gas-phase dissociative ionization e⁻ + BMeCl → BCl⁺ + CH3 + 2 e⁻ / r2SCAN-D4//ωB97X-D3(BJ) (remark: not checked against measurements) / thermochemical threshold energy at 0 K 12.54 eV
gas-phase ion-pair formation e⁻ + SiMe2(nPr) → SiMe(nPr)⁺ + CH3⁻ + e⁻ / CCSD(T)//ωB97X-D3(BJ) (remark: not checked against measurements) / thermochemical threshold energy at 0 K 10.16 eV
the gas-phase dissociative ionization e⁻ + WF5(OiPr) → WF5 + OiPr⁺ (rearranged) + 2 e⁻ / r2SCAN-D4//ωB97X-D3(BJ) (remark: not checked against measurements) / thermochemical threshold energy at 0 K 9.90 eV
electron-induced heterolysis WF₅(OH) → WF₅⁺ + OH⁻ in the gas phase / B2GP-PLYP-D3(BJ)//ωB97X-D3(BJ) (remark: not checked against measurements) / thermochemical threshold energy at 0 K 11.45 eV
dissociative electron ionisation of an isolated NbH₂ molecule giving neutral NbH, H⁺ and 2 outgoing electrons / B2GP-PLYP-D3(BJ)//ωB97X-D3(BJ) (remark: not checked against measurements) / thermochemical threshold energy at 0 K 16.23 eV
the gas-phase dissociative ionization e⁻ + Mo(PMe3)2 → Mo(PMe3) + PMe3⁺ + 2 e⁻ / PBE0-D3(BJ)//ωB97X-D3(BJ) (remark: not checked against measurements; a ground state's spin is unsure) / thermochemical threshold energy at 0 K 8.45 eV
the gas-phase dissociative electron attachment e⁻ + As(OH)2 → As(OH) + OH⁻ / ωB97M-V//ωB97X-D3(BJ) (remark: not checked against measurements) / thermochemical threshold energy at 0 K 1.83 eV
the gas-phase dissociative electron attachment e⁻ + TaClBr2 → TaBr2⁻ + Cl / CCSD(T)//ωB97X-D3(BJ) (remark: not checked against measurements; a ground state's spin is unsure) / thermochemical threshold energy at 0 K 2.89 eV
the gas-phase dissociative electron attachment e⁻ + CClI3 → CClI2⁻ + I / CCSD(T)//ωB97X-D3(BJ) (remark: not checked against measurements) / thermochemical threshold energy at 0 K -0.79 eV
gas-phase DI channel e⁻ + IrO₂F₂ → 2e⁻ + IrO₂F⁺ + F / ωB97M-V//ωB97X-D3(BJ) (remark: not checked against measurements) / thermochemical threshold energy at 0 K 13.02 eV
the gas-phase dissociative electron attachment e⁻ + Zr(NEt2) → Zr + NEt2⁻ / PBE0-D3(BJ)//ωB97X-D3(BJ) (remark: not checked against measurements; a ground state's spin is unsure; an atom's spin-orbit lowering may be too small) / thermochemical threshold energy at 0 K 2.88 eV
electron-induced heterolysis HOCO → CO⁺ + OH⁻ in the gas phase, parent molecule: hydroxyformyl radical / r2SCAN-D4//ωB97X-D3(BJ) (remark: not checked against measurements) / thermochemical threshold energy at 0 K 13.64 eV
dissociative (e,2e) ionization of gas-phase Rh(SiH₃)(CO)₄ to SiH₃⁺ and neutral Rh(CO)₄ / B2GP-PLYP-D3(BJ)//ωB97X-D3(BJ) (remark: not checked against measurements) / thermochemical threshold energy at 0 K 10.96 eV
reaction GeCl₂(OH)(g) + e⁻ → GeCl(OH)(g) + Cl⁻(g) / PBE0-D3(BJ)//ωB97X-D3(BJ) (remark: not checked against measurements) / thermochemical threshold energy at 0 K -1.59 eV
reaction ZrHCl(g) + e⁻ → ZrH(g) + Cl⁻(g) / r2SCAN-D4//ωB97X-D3(BJ) (remark: not checked against measurements; a ground state's spin is unsure) / thermochemical threshold energy at 0 K 1.59 eV
ZnCl⁻ formation through loss of neutral SiH₃O in DEA to gaseous ZnCl(OSiH₃) / PBE0-D3(BJ)//ωB97X-D3(BJ) (remark: not checked against measurements) / thermochemical threshold energy at 0 K 2.11 eV
the gas-phase dissociative electron attachment e⁻ + IrCl3(OH) → IrCl2(OH)⁻ + Cl / r2SCAN-D4//ωB97X-D3(BJ) (remark: not checked against measurements) / thermochemical threshold energy at 0 K 0.12 eV
gas-phase dissociative electron attachment e⁻ + SiMe3(dmp) → SiMe2(dmp)⁻ + CH3, dmp: 3-dimethylaminopropyl / ωB97M-V//ωB97X-D3(BJ) (remark: not checked against measurements) / thermochemical threshold energy at 0 K 3.01 eV
gas-phase dissociative ionization e⁻ + MoCpH(CO)2 → MoCpH(CO) + CO⁺ + 2 e⁻ / PBE0-D3(BJ)//ωB97X-D3(BJ) (remark: not checked against measurements; a ground state's spin is unsure) / thermochemical threshold energy at 0 K 16.22 eV
reaction WCl₂Br(g) + e⁻ → WClBr(g) + Cl⁻(g) / ωB97M-V//ωB97X-D3(BJ) (remark: not checked against measurements; a ground state's spin is unsure) / thermochemical threshold energy at 0 K 0.86 eV
gas-phase dissociative attachment (e + AlCl(OSiH₃) → SiH₃O⁻ + AlCl) / r2SCAN-D4//ωB97X-D3(BJ) (remark: not checked against measurements) / thermochemical threshold energy at 0 K 0.74 eV
PH₂⁻ formation through loss of neutral SiH₃ in DEA to gaseous PH₂(SiH₃) / ωB97M-V//ωB97X-D3(BJ) (remark: not checked against measurements) / thermochemical threshold energy at 0 K 1.83 eV
reaction WO₂(NH₂)₂(g) + e⁻ → WO(NH₂)₂(g) + O⁻(g) / ωB97M-V//ωB97X-D3(BJ) (remark: not checked against measurements) / thermochemical threshold energy at 0 K 5.56 eV
gas-phase ion-pair formation e⁻ + Mo(iPrCp) → Mo⁺ + iPrCp⁻ + e⁻ / B2GP-PLYP-D3(BJ)//ωB97X-D3(BJ) (remark: not checked against measurements) / thermochemical threshold energy at 0 K 7.64 eV
gas-phase dissociative ionization e⁻ + ZnCl2(thf) → ZnCl2⁺ + THF + 2 e⁻, thf: tetrahydrofuran / PBE0-D3(BJ)//ωB97X-D3(BJ) (remark: not checked against measurements) / thermochemical threshold energy at 0 K 12.20 eV
gas-phase dissociative ionization e⁻ + HfEt(NMe2)3 → Hf(NMe2)3 + C2H5⁺ + 2 e⁻ / B2GP-PLYP-D3(BJ)//ωB97X-D3(BJ) (remark: not checked against measurements) / thermochemical threshold energy at 0 K 11.31 eV
gas-phase dissociative ionization e⁻ + GaMe2(SiCl3) → GaMe2 + SiCl3⁺ + 2 e⁻ / B2GP-PLYP-D3(BJ)//ωB97X-D3(BJ) (remark: not checked against measurements) / thermochemical threshold energy at 0 K 10.98 eV
gas-phase DEA reaction e⁻ + RuS → Ru + S⁻ / PBE0-D3(BJ)//ωB97X-D3(BJ) (remark: not checked against measurements; an atom's spin-orbit lowering may be too small) / thermochemical threshold energy at 0 K 1.94 eV
the gas-phase dissociative electron attachment e⁻ + SiHFClI → SiHFI⁻ + Cl / PBE0-D3(BJ)//ωB97X-D3(BJ) (remark: not checked against measurements) / thermochemical threshold energy at 0 K 2.37 eV
gas-phase dissociative ionization e⁻ + MoO2Me → MoO2⁺ + CH3 + 2 e⁻ / r2SCAN-D4//ωB97X-D3(BJ) (remark: not checked against measurements) / thermochemical threshold energy at 0 K 11.55 eV
dissociative electron ionisation of an isolated ZrCl₂(NH₂)₂ molecule giving neutral ZrCl(NH₂)₂, Cl⁺ and 2 outgoing electrons / CCSD(T)//ωB97X-D3(BJ) (remark: not checked against measurements) / thermochemical threshold energy at 0 K 17.98 eV
the gas-phase ion-pair formation e⁻ + CH2I2 → CHI2⁺ + H⁻ + e⁻ / ωB97M-V//ωB97X-D3(BJ) (remark: not checked against measurements) / thermochemical threshold energy at 0 K 11.16 eV